With r²SCAN+rVV10, we obtain for a loss peak (mostly the O-H stretch of OH bonded to Al; the higher in wavenumber of 2 such) in the infrared difference spectrum (after less before, reacting groups only, field normal to the surface, 20 cm-1 line width) of the step Al-O-H* + HfCl4 → Al-O-HfCl3* + HCl (earlier: AlMe3 monomer binds at O-H and loses Me as CH4, then H2O replaces the grafted group's Me with OH, releasing CH4 (twice)) on SiO2(101) (α-cristobalite, 4.9 single silanols/nm²) (computational cell 1.6 nm² in area) (remark: such values missed their lab check in r2SCAN+rVV10; the product may have lower forms) a harmonic wavenumber of 3899 cm-1.